compound  symmetry  theory  remark  ω_max(Γ) [cm^-1]
LuCuTeSe  P3m1, trigonal  r2SCAN  without LO-TO splitting  181
Na2PdS2  Cmc2_1, orthorhombic  r²SCAN+rVV10  without LO-TO splitting  335